compound & space group & lab value & method & formation energy from the elements [eV/atom] \\
\hline
GeSi$_{14}$C$_{15}$ & Cm & - & r2SCAN+rVV10 & -0.3 \\
Ni$_2$AuSn$_4$ & R-3m & - & r²SCAN & -0.2 \\
La$_6$O$_8$(O$_2$) & C2/m & - & r²SCAN & -3.5 \\
CuAl$_{31}$Sn$_{16}$Te$_{16}$ & P2 & - & HSEsol & -0.1 \\
B$_2$TeF$_6$ & P3$_1$21 & - & r2SCAN+rVV10 & -2.6 \\
MgNiO3 & P-31c & - & r2SCAN+U+rVV10 & -1.6 \\
Ag2MoO4 & Fddd & Ag2MoO4 (Fd-3m): formation enthalpy = -200.5 kcal/mol (298 K) & r2SCAN+rVV10 & -1.3 \\
NaLiCa$_2$Lu$_2$Si$_2$O$_8$F$_4$ & I4$_1$/acd & - & r²SCAN & -3.5 \\
Hf$_2$Zr$_4$Ru$_5$Pt$_2$ & I4/mmm & - & r²SCAN & -0.8 \\
Mg$_7$Zn$_3$Ni$_5$O$_{15}$ & P1 & - & r2SCANh & -2.2 \\
RbNbSeS & P6$_3$mc & - & r2SCAN+rVV10 & -1.3 \\
CrAsO4 & I41md & CrAsO4 (phase not stated): formation enthalpy = -1.8347 eV/atom (298.15 K) & HSE & -1.7 \\
Ta$_3$Ge & I-4 & - & r²SCAN & -0.3 \\
BaAg2O2 & I41/amd & - & r2SCAN+rVV10 & -1.3 \\
MoIr$_5$Pt$_2$ & R-3m & - & r²SCAN & -0.2 \\
NaRh$_3$O$_6$ & Cmcm & - & r²SCAN & -1.0 \\
Bi$_{16}$CrMoSb$_{14}$Te$_{48}$ & Cm & - & r2SCAN+rVV10 & -0.2 \\
Zr3Al & P63/mmc & - & r²SCAN & -0.3 \\
Zn$_2$Ga$_2$S$_5$ & P1 & - & r²SCAN & -0.9 \\
K$_3$La$_4$InSe$_8$ & R-3m & - & r2SCAN+rVV10 & -2.0 \\
VWSb & I4/mmm & - & r²SCAN & 0.0 \\
Zr$_{13}$Hg$_6$N$_8$ & P-3m1 & - & GGA-PBEsol & -1.3 \\
RuPdZnIn & F-43m & - & r2SCAN+rVV10 & -0.3 \\
CaBe2Te2 & R-3m & - & r2SCAN+rVV10 & -0.5 \\